Calculated properties

## F-terminated Si0.5Ge0.5(100)-(2×1) surface with one F per dimer atom, etch step (*Si)2(*SiF)GeF + HF(g) → (*Si)2GeF2 + *SiHF (HF breaking the Ge-Si dimer bond), at a site where one Ge atom starts bonded to F at 1.74, Si at 2.40, Si at 2.41, Si at 2.46 Å, 1.22 nm² cell
transition-state theory on HSE06-D3(BJ)//r²SCAN+rVV10 results
remark: r2SCAN+rVV10 missed its lab check on barriers; one random arrangement of the alloy
base-10 logarithm of the forward rate constant in s⁻¹ at 25 °C, with the adsorbed state as the initial state: -15.1
base-10 logarithm of the forward rate constant in s⁻¹ at 250 °C, with the adsorbed state as the initial state: -3.1
base-10 logarithm of the forward rate constant in s⁻¹ at 600 °C, with the adsorbed state as the initial state: 3.3

## TiN(111) capped by a complete NH layer occupying the next N layer's sites, reaction N-Ti(NEtMe)3* + NH3 → N-Ti(NH2)(NEtMe)2* + HNEtMe (co-reactant's ligand exchange; following N-H* + Ti(NEtMe)4 → N-Ti(NEtMe)3* + HNEtMe; the grafted Ti is bonded to one N of the surface), 0.93 nm² cell
transition-state theory on r²SCAN+rVV10 results
remark: this method missed its lab check on barriers; a lower path may exist
base-10 logarithm of the rate constant (s⁻¹) at 300 °C, with the adsorbed state as the initial state: -4.2
base-10 logarithm of the rate constant (s⁻¹) at 400 °C, with the adsorbed state as the initial state: -1.9

## α-cristobalite SiO2(101) with 4.9 single Si-OH groups per nm², reaction O-V(NMe2)3* → O-VH(NMe2)2* + MeN=CH2 (β-hydride elimination; following O-H* + V(NMe2)4 → O-V(NMe2)3* + HNMe2; the grafted V is bonded to one O of the surface), 1.63 nm² cell
transition-state theory on ωB97M-V//r²SCAN+rVV10 with a CCSD(T) cluster correction results
remark: not checked against measurements; the products lie above the transition state; the reference surface isn't in its lowest form
log10 k (s⁻¹) for barrier crossing from the initial state of the path, 100 °C: -14.6
log10 k (s⁻¹) for barrier crossing from the initial state of the path, 200 °C: -8.8
log10 k (s⁻¹) for barrier crossing from the initial state of the path, 300 °C: -5.1
log10 k (s⁻¹) for barrier crossing from the initial state of the path, 400 °C: -2.5

## 2×1 reconstruction of the clean Si(001) surface, reaction Bi (second layer) + Si (top layer) → Bi (top layer) + Si (second layer) (direct exchange between the top two layers; the two bonded atoms swap places directly, with no adatom or vacancy to help), 2.36 nm² cell
transition-state theory on r²SCAN+rVV10 results
remark: not checked against measurements
lg(k/s⁻¹), intermediate → TS, at 400 °C: 8.0
lg(k/s⁻¹), intermediate → TS, at 600 °C: 9.2
lg(k/s⁻¹), intermediate → TS, at 800 °C: 9.9
lg(k/s⁻¹), intermediate → TS, at 1000 °C: 10.5

## otherwise clean GaAs(001)–c(4 × 4)-α, reaction Cl* + H* → HCl(g) (recombinative desorption) at the two atoms of one dimer (Ga-Cl and As-H), the dimer is the middle one of its block, 1.28 nm² cell
transition-state theory on r²SCAN+rVV10 results
remark: this method missed its lab check on barriers
log10 of the rate constant in s⁻¹ at 400 °C: 5.3
log10 of the rate constant in s⁻¹ at 550 °C: 6.7
log10 of the rate constant in s⁻¹ at 700 °C: 7.7

## m-ZrO2(-111) carrying 2.3 terminal OH/nm², 2.3 bridging OH/nm² and 2.3 H2O/nm², reaction O-H* + AlMe2(OiPr) → O-AlMe(OiPr)* + CH4 (first ligand exchange), 1.33 nm² cell
transition-state theory on RPBE//r²SCAN+rVV10 results
remark: r2SCAN+rVV10 missed its lab check on barriers; other bonds change too
base-10 logarithm of the rate constant (s⁻¹) at 100 °C, with the adsorbed state as the initial state: 4.7
base-10 logarithm of the rate constant (s⁻¹) at 200 °C, with the adsorbed state as the initial state: 6.5
base-10 logarithm of the rate constant (s⁻¹) at 300 °C, with the adsorbed state as the initial state: 7.6
base-10 logarithm of the rate constant (s⁻¹) at 400 °C, with the adsorbed state as the initial state: 8.4

## bare α-Al2O3(0001), reaction WF5* → WF4* + F* (further dissociation; following WF6 → WF5* + F*; the grafted W is bonded to three O of the surface), 1.37 nm² cell
transition-state theory on HSE06-D3(BJ)//r²SCAN+rVV10 results
remark: not checked against measurements; a lower path may exist; the starting surface has a lower form
log10 of the rate constant in s⁻¹ at 100 °C: 11.8
log10 of the rate constant in s⁻¹ at 200 °C: 12.0

## H-terminated Si(100)-(2×1) with one H per dimer atom, reaction Si-H* + Mn(iPr-amd)2 → Si-Mn(iPr-amd)* + HiPr-amd (ligand exchange on a hydrogen-ended surface; iPr-amd = N,N'-diisopropylacetamidinato), 1.18 nm² cell
transition-state theory on HSE06-D3(BJ)//r²SCAN+rVV10 results
remark: not checked against measurements; crowded by its periodic images; the products lie above the transition state
base-10 logarithm of the rate constant (s⁻¹) at 100 °C, with the adsorbed state as the initial state: 5.4
base-10 logarithm of the rate constant (s⁻¹) at 200 °C, with the adsorbed state as the initial state: 6.9
base-10 logarithm of the rate constant (s⁻¹) at 300 °C, with the adsorbed state as the initial state: 7.9
base-10 logarithm of the rate constant (s⁻¹) at 400 °C, with the adsorbed state as the initial state: 8.6

## hydroxylated rutile SnO2(110) with 4.7 on-top OH and 4.7 bridging OH per square nanometre, reaction O-H* + O-SnCl3* → (O)2SnCl2* + HCl (later ligand exchange; following O-H* + SnCl4 → O-SnCl3* + HCl; the grafted Sn is bonded to one O and one OH of the surface), 1.29 nm² cell
transition-state theory on HSE06-D3(BJ)//r²SCAN+rVV10 results
remark: r2SCAN+rVV10 missed its lab check on barriers; sensitive to the slab's thickness; the products lie above the transition state
log10 of the rate constant in s⁻¹ at 100 °C: -0.1
log10 of the rate constant in s⁻¹ at 200 °C: 2.6
log10 of the rate constant in s⁻¹ at 300 °C: 4.3
log10 of the rate constant in s⁻¹ at 400 °C: 5.6

## amorphous AlF3, ligand transfer F* + Hacac → acac* + HF, which hands acac to a top Al atom (originally bonded to 5 F), 1.39 nm² cell
transition-state theory on ωB97M-V//r²SCAN+rVV10 results
remark: r2SCAN+rVV10 missed its lab check on barriers; a higher saddle may lie on the way; a lower path may exist; one site of one small amorphous model; the barrier may be largely the molecule's release from another site; the products lie above the transition state
base-10 logarithm of the forward rate constant in s⁻¹ at 150 °C, with the adsorbed state as the initial state: -5.5
base-10 logarithm of the forward rate constant in s⁻¹ at 250 °C, with the adsorbed state as the initial state: -1.8
base-10 logarithm of the forward rate constant in s⁻¹ at 350 °C, with the adsorbed state as the initial state: 0.6

## amorphous Si3N4 surface terminated with 4.3 NH2 and 4.3 NH per nm², etch step (*N)3SiF + HF(g) + H2O(g) → (*N)2SiF2 + *NH + H2O(g) (HF breaking the Si-N back bond, with H2O as the proton's relay), at the Si that starts bonded to F at 1.61, N at 1.74, N at 1.74 and N at 1.75 Å, whose 1.74 Å bond breaks, 1.16 nm² cell
transition-state theory on HSE06-D3(BJ)//r²SCAN+rVV10 results
remark: r2SCAN+rVV10 missed its lab check on barriers; a higher saddle may lie on the way; a lower path may exist; its edge-sharing tetrahedra may be unusually reactive; one patch of a glass that a learned potential made; one site of one small amorphous model; the surface is metastable, as it has a lower form
log10 of the forward rate constant (s⁻¹) at 25 °C, starting from the adsorbed reactant: -26.2
log10 of the forward rate constant (s⁻¹) at 250 °C, starting from the adsorbed reactant: -9.1
log10 of the forward rate constant (s⁻¹) at 600 °C, starting from the adsorbed reactant: 0.1

## bare anatase TiO2(101), reaction ZnEt* → Zn* + Et* (further dissociation; following ZnEt2 → ZnEt* + Et*; the grafted Zn is bonded to two O of the surface), 1.16 nm² cell
transition-state theory on rev-vdW-DF2//r²SCAN+rVV10 results
remark: not checked against measurements; a lower path may exist
log10 of the rate constant in s⁻¹ at 100 °C: -7.7
log10 of the rate constant in s⁻¹ at 200 °C: -3.5
log10 of the rate constant in s⁻¹ at 300 °C: -0.7
log10 of the rate constant in s⁻¹ at 400 °C: 1.2

## otherwise clean GaSb(110) surface, reaction PHC(CH3)3* → PH* + H* + CH2C(CH3)2(g) (β-hydride elimination; the group's β H atom goes to a surface Sb atom that is three or more bonds from its site) at two bonded surface atoms (Ga-PHC(CH3)3 and Sb-H), 1.58 nm² cell
transition-state theory on r²SCAN+rVV10 results
remark: not checked against measurements; a lower path may exist; the products lie above the transition state
log10 k (s⁻¹) for barrier crossing from the initial state of the path, 400 °C: -5.8
log10 k (s⁻¹) for barrier crossing from the initial state of the path, 550 °C: -2.0
log10 k (s⁻¹) for barrier crossing from the initial state of the path, 700 °C: 0.6

## Ta(110) with a terrace F coverage of 0.8 nm⁻², etch step *TaF2 + *F → TaF3(g) (the Ta is an adatom, and takes F from the terrace), 1.23 nm² cell
transition-state theory on rev-vdW-DF2//r²SCAN+rVV10 results
remark: not checked against measurements; the products lie above the transition state
log10 of the rate constant for crossing the barrier (in s⁻¹) at 25 °C: -2.0
log10 of the rate constant for crossing the barrier (in s⁻¹) at 250 °C: 4.5
log10 of the rate constant for crossing the barrier (in s⁻¹) at 600 °C: 7.9

## hydroxylated ZnO(10-10) (wurtzite) with 3.0 terminal OH, 3.0 bridging OH and 3.0 H2O per square nanometre, reaction O-H* + Si2Cl6 → O-Si(SiCl3)Cl2* + HCl (first ligand exchange; SiCl3 = trichlorosilyl), 1.34 nm² cell
transition-state theory on r²SCAN+rVV10 results
remark: this method missed its lab check on barriers; a barrierless path may exist; a lower path may exist; a more strongly bound state lies off this path
base-10 logarithm of the rate constant (s⁻¹) at 100 °C, with the adsorbed state as the initial state: 7.6
base-10 logarithm of the rate constant (s⁻¹) at 200 °C, with the adsorbed state as the initial state: 8.7
base-10 logarithm of the rate constant (s⁻¹) at 300 °C, with the adsorbed state as the initial state: 9.4
base-10 logarithm of the rate constant (s⁻¹) at 400 °C, with the adsorbed state as the initial state: 9.9

## Co(0001) clean surface, reaction OMe* → H2C=O* + H* (ligand's decomposition on a metal; following MeOH → OMe* + H), 0.84 nm² cell
transition-state theory on r²SCAN+rVV10 results
log10 of the rate constant in s⁻¹ at 100 °C: 2.3
log10 of the rate constant in s⁻¹ at 200 °C: 4.5
log10 of the rate constant in s⁻¹ at 300 °C: 6.0
log10 of the rate constant in s⁻¹ at 400 °C: 7.0